Computed values

Formula  Symmetry  System  Functional  Remark  Result
trigonal DyV<sub>2</sub>O<sub>6</sub>  P-31m, #162  -  PBEsol+DMFT  -  largest local d moment surviving at long times in the paramagnet 0.458 μ_B; largest instantaneous d-electron local moment 1.482 μ_B; mass enhancement m*/m 1.784
monoclinic CoCu<sub>5</sub>  P2/m, #10  -  PBEsol+DMFT  -  largest local d moment surviving at long times in the paramagnet 1.259 μ_B; largest instantaneous d-electron local moment 1.684 μ_B; mass enhancement m*/m 3.804
tetragonal Ni<sub>2</sub>InAuSn<sub>2</sub>  P-4m2, #115  -  PBEsol+DMFT  -  largest local d moment surviving at long times in the paramagnet 0.039 μ_B; largest instantaneous d-electron local moment 0.951 μ_B; mass enhancement m*/m 1.163
ZrHfMo  P3m1  -  PBEsol+DMFT  -  largest local d moment surviving at long times in the paramagnet 0.085 μ_B; largest instantaneous d-electron local moment 1.756 μ_B; mass enhancement m*/m 1.046
tetragonal TiCu<sub>2</sub>Al<sub>2</sub>  I4/mmm, #139  -  PBEsol+DMFT  -  largest local d moment surviving at long times in the paramagnet 0.503 μ_B; largest instantaneous d-electron local moment 1.710 μ_B; mass enhancement m*/m 1.496
trigonal Ba<sub>2</sub>TiMnSe<sub>6</sub>  P-3m1, #164  (0001) biaxial strain, ε = +1.5%  PBEsol+DMFT  not the ground state  largest local d moment surviving at long times in the paramagnet 3.149 μ_B; largest instantaneous d-electron local moment 3.385 μ_B; mass enhancement m*/m 1.833
TiO2  Pmmn  -  PBEsol+DMFT  -  largest local d moment surviving at long times in the paramagnet 0.038 μ_B; largest instantaneous d-electron local moment 1.181 μ_B
cubic NbCoNiAl  F-43m, #216  -1% uniaxial deformation along [111]  PBEsol+DMFT  -  largest local d moment surviving at long times in the paramagnet 0.462 μ_B; largest instantaneous d-electron local moment 1.720 μ_B; mass enhancement m*/m 1.552
hexagonal Ni<sub>2</sub>Al<sub>3</sub>  P6<sub>3</sub>/mmc, #194  -  PBEsol+DMFT  -  largest local d moment surviving at long times in the paramagnet 0.026 μ_B; largest instantaneous d-electron local moment 0.931 μ_B; mass enhancement m*/m 1.093
CuBC4N4  P-43m  -0.8% biaxial strain in the (001) plane  PBEsol+DMFT  -  largest local d moment surviving at long times in the paramagnet 0.000 μ_B; largest instantaneous d-electron local moment 0.349 μ_B
monoclinic Co<sub>2</sub>Fe  C2/c, #15  -  PBEsol+DMFT  -  largest local d moment surviving at long times in the paramagnet 1.299 μ_B; largest instantaneous d-electron local moment 2.195 μ_B; mass enhancement m*/m 2.204
orthorhombic NbSi<sub>2</sub>  Cmcm, #63  -  PBEsol+DMFT  -  largest local d moment surviving at long times in the paramagnet 0.054 μ_B; largest instantaneous d-electron local moment 1.706 μ_B; mass enhancement m*/m 1.061